{"compound": "TiCu2Zn", "space_group": "Fm-3m, cubic", "method": "r2SCAN", "mass density [g/cm³]": 7.64, "energy above the lowest-energy combination of other phases [meV per atom]": -24, "E_coh [eV/atom]": 3.68, "electronic density of states at the Fermi level N(E_F) [per eV per atom]": 0.39}
{"compound": "Rb3AuSn4", "space_group": "Pmmn, orthorhombic", "method": "r2SCAN", "mass density [g/cm³]": 4.85, "E_coh [eV/atom]": 2.73}
{"compound": "Si3(BO3)4", "space_group": "I-43d, cubic", "method": "r2SCAN+rVV10", "mass density [g/cm³]": 2.08, "energy above the lowest-energy combination of other phases [meV per atom]": 50, "E_coh [eV/atom]": 6.64}
{"compound": "Mg2Ni3Ge", "space_group": "R-3m", "method": "r2SCAN", "mass density [g/cm³]": 6.12, "energy above the lowest-energy combination of other phases [meV per atom]": -56, "E_coh [eV/atom]": 3.90, "electronic density of states at the Fermi level N(E_F) [per eV per atom]": 0.38}
{"compound": "HfGeTe", "space_group": "P4/nmm, tetragonal", "observed": "density = 9.88 g/cm³ (tetragonal, X-ray density)", "method": "rev-vdW-DF2", "mass density [g/cm³]": 9.86, "energy above the lowest-energy combination of other phases [meV per atom]": -38, "electronic density of states at the Fermi level N(E_F) [per eV per atom]": 0.14}
{"compound": "KTa(BO3)2", "space_group": "R-3", "method": "r2SCAN", "mass density [g/cm³]": 4.47, "energy above the lowest-energy combination of other phases [meV per atom]": 10, "E_coh [eV/atom]": 6.59}
{"compound": "Pb3I2Cl4", "space_group": "R-3m, rhombohedral", "method": "r2SCAN+rVV10", "mass density [g/cm³]": 5.64, "energy above the lowest-energy combination of other phases [meV per atom]": 41, "E_coh [eV/atom]": 3.12}
{"compound": "LiNbTeO5", "space_group": "P21", "method": "r2SCAN", "mass density [g/cm³]": 4.66, "energy above the lowest-energy combination of other phases [meV per atom]": 6, "E_coh [eV/atom]": 5.20}